Computed values

formula	symmetry	system	theory	result	observed
Hf2Co3Al	P63/mmc	-	DFT-r2SCAN	ρ 11.20 g cm⁻³; decomposition energy (negative if stable) 141 meV atom⁻¹; cohesive energy 5.45 eV atom⁻¹; density of states at the Fermi energy 0.83 per eV per atom	-
LiMn2Pd3	C2/m	-	DFT-r2SCAN	ρ 8.38 g cm⁻³; decomposition energy (negative if stable) 6 meV atom⁻¹; cohesive energy 3.89 eV atom⁻¹; density of states at the Fermi energy 0.24 per eV per atom	-
RaTe3	P-421m	-	r2SCAN+rVV10	ρ 6.86 g cm⁻³; decomposition energy (negative if stable) -33 meV atom⁻¹; cohesive energy 3.35 eV atom⁻¹	-
YThCoC2	I4mm	-	DFT-r2SCAN	ρ 7.97 g cm⁻³; decomposition energy (negative if stable) 50 meV atom⁻¹; cohesive energy 6.34 eV atom⁻¹; density of states at the Fermi energy 0.24 per eV per atom	-
CuGaCrO4	C2/c	-	r2SCAN+U	ρ 5.79 g cm⁻³; decomposition energy (negative if stable) 30 meV atom⁻¹	-
In3Ge2	R-3m	-	DFT-r2SCAN	ρ 6.12 g cm⁻³; cohesive energy 2.95 eV atom⁻¹; density of states at the Fermi energy 0.29 per eV per atom	-
MgTi3Se6	C2/m	-	r2SCAN+rVV10	ρ 4.95 g cm⁻³; cohesive energy 4.63 eV atom⁻¹; density of states at the Fermi energy 0.502 per eV per atom	-
In2Sn3Si2	I4/mmm	-	DFT-r2SCAN	ρ 6.07 g cm⁻³; decomposition energy (negative if stable) 266 meV atom⁻¹; cohesive energy 3.15 eV atom⁻¹; density of states at the Fermi energy 0.44 per eV per atom	-
ZnRuF7	P212121	-	r2SCAN+rVV10	ρ 4.15 g cm⁻³; decomposition energy (negative if stable) 9 meV atom⁻¹; cohesive energy 3.78 eV atom⁻¹	-
BaKr2F6	C2/m	-	DFT-r2SCAN	ρ 3.68 g cm⁻³; decomposition energy (negative if stable) 53 meV atom⁻¹; cohesive energy 2.20 eV atom⁻¹	-
B8 barium oxide	-	-	DFT-r2SCAN	ρ 6.20 g cm⁻³; decomposition energy (negative if stable) 15 meV atom⁻¹; cohesive energy 5.18 eV atom⁻¹	BaO (Fm-3m): cohesive energy 5.15 eV per atom (from formation heats); BaO (halite, Fm-3m): density 6.09 g/cm³ (calculated from molar volume)
BNO4	P212121	-	r2SCAN+rVV10	ρ 2.03 g cm⁻³; cohesive energy 4.90 eV atom⁻¹	-
Sr4CuO5	I-4	-	DFT-r2SCAN	ρ 5.21 g cm⁻³; decomposition energy (negative if stable) 54 meV atom⁻¹; cohesive energy 5.05 eV atom⁻¹	-
Mn2WO5	P1	-	r2SCAN+U	ρ 6.70 g cm⁻³; decomposition energy (negative if stable) 48 meV atom⁻¹	-
BaCu2S2	I4/mmm	-	DFT-r2SCAN	ρ 5.71 g cm⁻³; decomposition energy (negative if stable) 19 meV atom⁻¹; cohesive energy 4.26 eV atom⁻¹	-
MgSbTe	Cm	-	r2SCAN+rVV10	ρ 4.67 g cm⁻³; decomposition energy (negative if stable) 18 meV atom⁻¹; cohesive energy 3.04 eV atom⁻¹; density of states at the Fermi energy 0.07 per eV per atom	-
germanium monosulfide	P63mc	-	DFT-r2SCAN	ρ 2.98 g cm⁻³; decomposition energy (negative if stable) 107 meV atom⁻¹; cohesive energy 3.61 eV atom⁻¹	GeS (Pnma): cohesive energy 715 kJ/mol (heats of formation); GeS (amorphous): density 3.31 g/cm³
Sr4ZnN3	P2/m	no spin	DFT-r2SCAN	ρ 4.02 g cm⁻³; cohesive energy 3.55 eV atom⁻¹; density of states at the Fermi energy 0.121 per eV per atom	-
Fe3Co2Ni	P4/mmm	-	DFT-r2SCAN	ρ 8.32 g cm⁻³; decomposition energy (negative if stable) 55 meV atom⁻¹; cohesive energy 4.81 eV atom⁻¹; density of states at the Fermi energy 0.87 per eV per atom	-
TaNbS	P4/nmm	-	r2SCAN+rVV10	ρ 10.03 g cm⁻³; cohesive energy 6.85 eV atom⁻¹; density of states at the Fermi energy 0.588 per eV per atom	-
Tl4O(CO3)	P21	-	DFT-r2SCAN	ρ 7.79 g cm⁻³; decomposition energy (negative if stable) 48 meV atom⁻¹; cohesive energy 4.03 eV atom⁻¹	-
Zn2TiTe4	P4/mmm	-	r2SCAN+rVV10	ρ 6.27 g cm⁻³; decomposition energy (negative if stable) 344 meV atom⁻¹; cohesive energy 2.93 eV atom⁻¹; density of states at the Fermi energy 0.48 per eV per atom	-
BaGa2TiO6	C2/m	-	DFT-r2SCAN	ρ 5.92 g cm⁻³; decomposition energy (negative if stable) 32 meV atom⁻¹; cohesive energy 5.66 eV atom⁻¹	-
LiWO2	C2/c	-	r2SCAN+U	ρ 9.39 g cm⁻³; decomposition energy (negative if stable) 247 meV atom⁻¹	-